r²SCAN predicts that Rh₇Sr₃Si₂ (R-3m) has a permittivity at 633 nm (ε1) of -9.5 and a permittivity at 633 nm (ε2) of 17.
r²SCAN gives InZn₂Ti (P4/mmm) an electrons per atom (filled shells, In 5p) of 3.0 and a band centre from the Fermi level (filled shells, In 5p) of -3.37 eV.
r²SCAN gives GaCoY₂ (P4/mmm) a nearest neighbours (Y–Co) of 2.97 Å and a nearest neighbours (Y–Ga) of 3.09 Å.
r²SCAN gives Zr₂S (Pnnm) a mean Bader basin volume (Zr) of 17.8 Å³ and a mean Bader basin volume (S) of 20.3 Å³.
r2SCAN+rVV10 predicts that CeKSe₂ (R-3m) has an energy above hull of 0.0 meV/atom, a cohesive energy of 4.70 eV/atom and a density of 4.50 g/cm³.
r²SCAN predicts that Pb₂GeSe₄O₁₂ (P2₁/c) has a nearest neighbours (Se–O) of 1.67 Å, a nearest neighbours (Ge–O) of 1.88 Å and a nearest neighbours (Pb–O) of 2.35 Å.
r²SCAN predicts that SnPtLaH₂ (P6₃/mmc) has a mean Bader charge (La) of 1.68 e, a mean Bader charge (Pt) of -1.09 e, a mean Bader charge (Sn) of 0.04 e and a mean Bader charge (H) of -0.32 e.
r²SCAN gives RhNi₂Co (I4/mmm) a site moments (Co) of 2.14 μB, a site moments (Ni) of 0.89 μB and a site moments (Rh) of 0.96 μB.
r2SCAN+U predicts that FeMnMgO₄ (P4₁22) has a quadrupole coupling size (Mn) of 30.5 MHz, a highest NQR line (Mn) of 9.12 MHz, a field gradient Vzz (Fe) of -0.45 ×10²¹ V/m² and a field gradient's asymmetry (Fe) of 0.44.
r2SCAN+rVV10 gives Bi₃Ca₅F (I4/mcm) a volume of 28.6 Å³ per atom.
r²SCAN gives Y3Mg3RhPt2 (P-62m) a shear modulus of 29.0 GPa, a Young's modulus of 78.5 GPa, a Poisson ratio of 0.35, a density of 7.29 g/cm³, a hydrostatic bulk modulus of 89.2 GPa and a universal anisotropy index of 0.26.
r²SCAN gives La5Sn3O (I4/mcm) a volume of 30.8 Å³ per atom.
r2SCAN+rVV10 gives ScMgCsI₆ (P312) an electron density of states mass of 5.7 m_e, an effective density of conduction states at 300 K of 3.4e+20 per cm³, a distance to the next conduction band of 0.08 eV, a hole mass of 2.0 m_e, a hole density of states mass of 4.6 m_e and an effective density of valence states at 300 K of 2.5e+20 per cm³.
r²SCAN gives Hf6Zn5Al (Immm) a theoretical band gap with spin-orbit coupling of 0.00 eV.
r2SCAN+rVV10 gives Hg2AsCl (Pmma) a volume of 27.7 Å³ per atom.
r²SCAN gives NdGa2Al2 (I4/mmm) a field gradient Vzz (Ga) of 2.45 ×10²¹ V/m², a field gradient's asymmetry (Ga) of 0.00, a quadrupole coupling size (Ga) of 10.1 MHz, a highest NQR line (Ga) of 5.06 MHz, a field gradient Vzz (Al) of -1.00 ×10²¹ V/m² and a field gradient's asymmetry (Al) of 0.00.
r²SCAN predicts that Pd9PtAl2 (P4/mmm) has a formation energy of -0.42 eV per atom.
r²SCAN gives ordered ScPt₂In₀.₅Al₀.₅ (P-3m1) a mean Bader charge (Sc) of 1.73 e, a mean Bader charge (Pt) of -1.52 e, a mean Bader charge (In) of 0.71 e and a mean Bader charge (Al) of 1.91 e.
r²SCAN predicts that PuCdBaO₅ (C2/c) has an electron mass (at 5° from [101]) of 6.2 m_e, an electron mass (along b) of 11 m_e and an electron mass (at 10° from [10−1]) of 24 m_e.
r²SCAN predicts that GaLaF (R-3m) has a mean Bader basin volume (La) of 22.6 Å³, a mean Bader basin volume (Ga) of 24.4 Å³ and a mean Bader basin volume (F) of 14.7 Å³.
r2SCAN + SOC predicts that Ti₇LiRb₃O₁₆ (P1) has a valence spin splitting of 0.00 meV and a conduction spin splitting of 17 meV.
r²SCAN gives Sn₃Zn₄Sr (P4/mmm) an absorption of a small sphere in water (400 to 700 nm) of 10 μm²/μm³ and an absorption of a small sphere in water (700 to 1350 nm) of 4.7 μm²/μm³.
r2SCAN+rVV10 predicts that La3ZnO (Imma) has a quadrupole coupling size (O) of 0.335 MHz and a highest NQR line (O) of 0.097 MHz.
r²SCAN predicts that MgSc₂Y (Immm) has a plasma frequency of 2.12 eV, a rms Fermi velocity of 1.85 ×10⁵ m/s, a resistivity times mean free path of 21.9 ×10⁻¹⁶ Ω m², a lowest plasma frequency of 2.04 eV, a highest plasma frequency of 2.26 eV and a resistivity times mean free path along best axis of 20.2 ×10⁻¹⁶ Ω m².